First-principles data

crystal & space group & case & method & result & expt. \\
\hline
Sc$_5$Pt$_3$ & P6$_3$/mcm & - & r2SCAN meta-GGA & density 8.67 g/cm³; energy above competing phases 29 meV/atom; cohesive energy 5.73 eV/atom; states at Fermi level 0.91 per eV per atom & - \\
(110) Zr$_3$GeN surface & Cmcm & sites: 1 & RPA, on RPBE's structures & adsorption energy of H in the RPA -1.39 eV & - \\
Y$_5$S$_2$ & C2/c & - & r2SCAN meta-GGA & bulk modulus 56 GPa & - \\
Zr3CuN & Cmcm & - & r2SCAN meta-GGA & energy of the cheapest swap of two unlike atoms 3.57 eV & - \\
NiIr8 & I4/mmm & - & r2SCAN meta-GGA & elongation of the equilibrium shape 1; flatness of the equilibrium shape 1; share of the equilibrium shape on its main form of face 63 %; mean surface energy of the equilibrium shape 2.57 J/m²; formation energy of a 5 nm particle 0.316 eV per atom; sphericity of the equilibrium shape 0.93 & - \\
OsPdSb$_6$ & Pn-3 & - & r2SCAN meta-GGA & density 8.26 g/cm³; energy above competing phases -59 meV/atom; cohesive energy 3.65 eV/atom; states at Fermi level 0.01 per eV per atom & - \\
BiSbS$_3$ & Pnma & - & an optimally tuned hybrid (PBE-based) & tuned share of exact exchange at short range 20.3 %; spread of the Wannier function that it's tuned on 2.77 Å² & - \\
(100) Zr$_6$Ir$_7$Ga$_{16}$ surface & Fm-3m & - & r2SCAN meta-GGA & surface energy 1.64 J/m² & - \\
Cr$_2$MnFeAl$_2$ & P4mm & - & r2SCAN meta-GGA & volume 13.7 Å³ per atom & - \\
(102) LuAgSb$_2$ surface & P4/nmm & - & r2SCAN meta-GGA & surface energy 0.67 J/m² & - \\
Al3O3N & R-3m & - & r2SCAN meta-GGA & density 3.74 g/cm³; energy above competing phases 57 meV/atom; cohesive energy 6.21 eV/atom & Al3O3N (cubic, Fd-3m): density 3.78 g/cm³ (calculated from lattice parameter) \\
Sr$_7$CdMn$_4$Sb$_4$O$_{24}$ & P1 & - & HSE06 hybrid DFT & computed band gap 2.29 eV & - \\
Cu$_2$MgSn$_3$S$_8$ & R-3m & - & r2SCAN+rVV10 & bulk modulus 79 GPa & - \\
BaBiBS4 & C2/m & - & r2SCAN+rVV10 & energy of formation -1.13 eV per atom & - \\
(331) L21 Au$_2$ZrIn surface & - & - & r2SCAN+rVV10 & work function 4.59 eV & - \\
Ti$_3$SnO$_8$ & Cmmm & - & HSE06 hybrid DFT & computed least direct gap 3.36 eV; computed band gap with spin-orbit coupling 3.36 eV & - \\